Simulation summary

Task: estimate the HSE06 result for B$_3$NP$_2$ [Imm2, No. 44] (-3% uniaxial strain along [010]).
Answer: calculated minimum direct band gap 2.113 eV

Q: What does LDA give for TaRhIrAl [Pmmm, No. 47]?
A: The E$_f$ is -0.60 eV/atom.